Computed values

CrHf2Pd (space group Fm-3m) by PBEsol -> crystallographic density Dx 12.94 g/cm³, nearest-neighbor distance averaged over all atoms 2.780 Å, length of lattice vector a 6.419 Å, average nearest-neighbor distance at the 8-coordinate Hf site 2.780 Å
Au2GeO3 (space group Cc) by r2SCAN -> crystallographic density Dx 9.271 g/cm³, nearest-neighbor distance averaged over all atoms 1.841 Å, length of lattice vector a 6.800 Å, lattice constant b 11.09 Å, c-axis lattice parameter 5.336 Å, angle β between the conventional lattice vectors a and c 113.6 degrees